Simulation summary

amorphous form of InGaZnO₄, O atom (bonded to 1 Ga and 2 Zn; 3.12 Å from the defect) at an O vacancy (charge 0; the missing O was bonded to 1 Ga and 2 Zn; nearest metals Zn at 1.6 Å, Ga at 1.7 Å, Zn at 1.8 Å, Zn at 2.7 Å and Zn at 3.3 Å) / r²SCAN (remark: not checked against measurements; a learned potential made the glass; with the core hole its sign may differ) / initial-state O 1s binding-energy shift (relative to its element's mean in the defect-free film): -0.28 eV / initial-state O 1s binding-energy shift (relative to the same atom without the defect): 0.14 eV